partially F-substituted Si(111):H (one H per top Si atom, 7.8 H nm⁻² exchanged for F), removal of one surface atom as SiF4(g), 1.15 nm² cell / r2SCAN+rVV10 (remark: not checked against measurements; an upper bound) / removal energy of the most easily removed site found, with surface species providing any ligands 4.76 eV
initially bare Cu(100), after adsorbing 15.8 Br per nm², removal of one surface atom as CuBr(g), 1.01 nm² cell / r2SCAN+rVV10 (remark: not checked against measurements; a rebuilt layer, which a real surface needn't reach; an upper bound) / removal energy of the most easily removed site found, with surface species providing any ligands 2.88 eV
surface obtained by adsorbing 6.0 HBr per nm² on bare a-InGaZnO₄, removal of one surface atom as ZnBr2(g), 1.16 nm² cell / rev-vdW-DF2//r2SCAN+rVV10 (remark: not checked against measurements; a rebuilt layer, which a real surface needn't reach; an upper bound; one patch of a glass that a learned potential made) / removal energy of the most easily removed site found, with surface species providing any ligands 1.71 eV
initially bare Si0.5Ge0.5(100), with buckled dimers (p(2×2)), after adsorbing 16.3 F per nm², removal of one surface atom as GeF4(g), 1.23 nm² cell / r2SCAN+rVV10 (remark: not checked against measurements; a rebuilt layer, which a real surface needn't reach; an upper bound; one random arrangement of the alloy) / removal energy of the most easily removed site found, with surface species providing any ligands 4.73 eV
initially clean m-HfO₂(-111) after O → 2 F exchange at 10.7 O sites per nm², removal of one surface atom as HfF4(g), 1.31 nm² cell / HSE06//r2SCAN+rVV10 (remark: not checked against measurements; a rebuilt layer, which a real surface needn't reach; an upper bound) / removal energy of the most easily removed site found, with surface species providing any ligands 2.55 eV
Al₂O₃ (amorphous, OH-terminated, rearranged) with F substituted for OH at an areal density of 5.4 nm⁻², removal of one surface atom as AlF3(g), 1.11 nm² cell / rev-vdW-DF2//r2SCAN+rVV10 (remark: not checked against measurements; a rebuilt layer, which a real surface needn't reach; an upper bound; one patch of a glass that a learned potential made) / removal energy of the most easily removed site found, with surface species providing any ligands 3.37 eV